Task: estimate the r2SCAN result for CoSn₄ (space group Ccce).
Answer: calculated E_gap 0.00 eV

Q: What does HSE06+D3(BJ) give for TiNb3S4Se4 (space group P3m1)?
A: The calculated E_gap is 0.00 eV.

Task: estimate the DSH result for H₂CdF₄ (space group C2/m) (at 2.5 GPa).
Answer: calculated E_gap 10.40 eV

Task: estimate the PBEsol result for Co₄Al₃Si (space group P4/mmm) (at 5 GPa).
Answer: mean atomic volume 10.8 Å3/atom

Task: estimate the PBEsol result for KHgN₃O₆ (space group R3).
Answer: me* 0.45 mₑ

Task: estimate the PBEsol result for Ba₂CoCuN₂ (space group Pmmm) (on the lattice of Ca2CoCuN2).
Answer: calculated E_gap 0.00 eV

Task: estimate the SevenNet-l3i5 (machine-learned potential) result for AgSbO₂ (space group R-3m).
Answer: ΔHf -0.32 eV atom⁻¹

Q: What does HSE06 give for KBiSTe (space group Cm) (remark: doubtful: a label or description may not fit the structure that was computed)?
A: The calculated E_gap is 1.26 eV.

Q: What does r2SCAN give for Sc₄RuAg₃ (space group P4/mmm)?
A: The lattice constant a is 3.309 Å, the c-axis length is 13.90 Å, the ρ is 6.593 g/cm³ and the average nearest-neighbor distance is 2.885 Å.

Q: What does r2SCAN give for C₃Si₂ (space group Imma)?
A: The ΔHf is 0.45 eV atom⁻¹.

Q: What does v2-sregTM give for orthorhombic PbO (remark: doubtful)?
A: The mh* (harmonic average over directions) is 2.249 mₑ.

Q: What does rev-vdW-DF2 give for ordered Hf₀.₅Zr₀.₅S₁.₇₅Se₀.₂₅ (space group P3m1)?
A: The mh* (harmonic average over directions) is 0.299 mₑ and the median optical excitation energy is 3.208 eV.